Within LDA, trigonal Cd$_{3}$S$_{2}$Se$_{4}$Zn$_{3}$ (space group P3m1, trigonal) is found to have a calculated E$_{gap}$ of 0.58 eV.

reidite (ZrSiO4) (space group I41/a) (at 15 GPa) was studied in DD-RSH-CAM, where its calculated E$_{gap}$ equals 7.81 eV. As measured, ZrSiO4 (body-centred tetragonal, I41/amd) at ambient pressure has a band gap of 6.5 eV (approximate experimental value).

trigonal As$_{2}$CaMg$_{2}$ (space group P-3m1, trigonal) was studied in HSE06, where its calculated E$_{gap}$ equals 1.93 eV.

Pd4NiAu (space group P4/mmm) was studied in r²SCAN, where its calculated E$_{gap}$ equals 0.00 eV.